Simulation summary

With PBE+D3(BJ), we obtain for AsNbSe2Te2 in No. 187 a ρ_calc of 6.811 g/cm³, a mean nearest-neighbour distance of 2.730 angstrom, a unit-cell parameter a of 3.494 angstrom, a cell length c of 13.39 angstrom and an average distance from the As site to its 12 nearest neighbors of 3.173 angstrom.